Calculated properties

Formula  Case  Functional  Remark  Result
Sr-doped polar orthorhombic HfO₂ (Pca2₁) with Sr on 3.12% of cation sites and charge-compensating vacancies on 1.56% of O sites  clamped to the polar phase's (111) plane at +1% biaxial strain, in its own lowest orientation, one quasi-random Hf31SrO63 cell  r2SCAN+rVV10  -  average Bader charge per Sr atom 1.59 e; average Bader charge per Hf atom 2.73 e; average Bader charge per O atom -1.37 e
Sr-doped, O-deficient tetragonal ZrO₂ (P42/nmc) with Sr on 6.25% of cation sites and compensating vacancies on 3.12% of O sites  clamped to the polar phase's (111) plane at -2% biaxial strain, in its own lowest orientation, one quasi-random Zr30Sr2O62 cell  r2SCAN+rVV10  the tetragonal cell is distorted, and is tetragonal only on average  average Bader charge per Sr atom 1.59 e; average Bader charge per Zr atom 2.69 e; average Bader charge per O atom -1.35 e
polar orthorhombic (Pca21) ZrO2 with Sr on 3.12% of the cation sites and compensating vacancies on 1.56% of the O sites  clamped to the polar phase's (001) plane at -2% biaxial strain, in its own lowest orientation, one quasi-random Zr31SrO63 cell  r2SCAN+rVV10  -  average Bader charge per Sr atom 1.59 e; average Bader charge per Zr atom 2.68 e; average Bader charge per O atom -1.34 e
monoclinic (P21/c) Hf0.5Zr0.5O2 with Sr on 3.12% of the cation sites and compensating vacancies on 1.56% of the O sites  clamped to the polar phase's (111) plane at +3% biaxial strain, in its own lowest orientation, one quasi-random Zr16Hf15SrO63 cell  r2SCAN+rVV10  -  average Bader charge per Sr atom 1.59 e; average Bader charge per Hf atom 2.72 e; average Bader charge per Zr atom 2.68 e; average Bader charge per O atom -1.35 e